1. TlGeTe [R-3m, rhombohedral]: r2SCAN+rVV10 shear modulus μ 17 GPa, tensile modulus 43 GPa
2. Cu6Sn [R-3]: r2SCAN cell volume per atom 12.9 Å³ per atom
3. TcCCl7 [P-1, triclinic]: r2SCAN+rVV10 site magnetic moment (max.) 1.85 Bohr magnetons, magnetization 0.00 T, energy of the lowest non-ferromagnetic order relative to the ferromagnetic state -9 meV per magnetic atom
4. NiRhAs [P4/nmm, tetragonal]: r2SCAN heat of formation -0.43 eV per atom
5. CsTiO2 [I-42d, tetragonal]: r2SCAN+U site magnetic moment (max.) 0.59 Bohr magnetons, magnetization 0.00 T, energy of the lowest non-ferromagnetic order relative to the ferromagnetic state -5 meV per magnetic atom
6. half-Heusler MnPtSn: r2SCAN bulk modulus B_0 115 GPa
7. V11MnCN5H2 [Cm]: r2SCAN cell volume per atom 9.5 Å³ per atom
8. BaInNb2N5 [Cmcm, orthorhombic]: r2SCAN density ρ 6.95 g/cm^3, signed distance to the hull of all other phases (positive above) 142 meV atom⁻¹, cohesion energy 5.39 eV per atom
9. GdNbSiN4 [Pnma, orthorhombic]: r2SCAN density ρ 5.89 g/cm^3, signed distance to the hull of all other phases (positive above) 151 meV atom⁻¹, cohesion energy 6.18 eV per atom
10. ZrTi2Co [Pnma, orthorhombic]: r2SCAN bulk modulus B_0 116 GPa
11. ScAlTiO5 [P-1]: r2SCAN density ρ 3.64 g/cm^3, signed distance to the hull of all other phases (positive above) 58 meV atom⁻¹, cohesion energy 6.74 eV per atom
12. BaNi2Cl6 [P-1, triclinic]: r2SCAN+U (remark: the magnetic order is undecided) site magnetic moment (max.) 1.69 Bohr magnetons, magnetization 0.19 T, energy of the lowest non-ferromagnetic order relative to the ferromagnetic state 0.0 meV per magnetic atom
13. Ca2VO3 [P-3m1]: derived from the RPA on the spins' coupling (on r2SCAN+U's orbitals) ΔE_RPA = E(FM) − E(lowest antiparallel order) 85 meV per magnetic atom
14. GaNbWS5 [P3]: r2SCAN+rVV10 cell volume per atom 19.6 Å³ per atom
15. Ta3WMo [C2/m]: r2SCAN cell volume per atom 17.0 Å³ per atom
16. Nb7O17 [P-4m2, tetragonal]: r2SCAN density ρ 4.64 g/cm^3, signed distance to the hull of all other phases (positive above) 23 meV atom⁻¹, cohesion energy 6.75 eV per atom, Fermi-level density of states 0.16 per eV per atom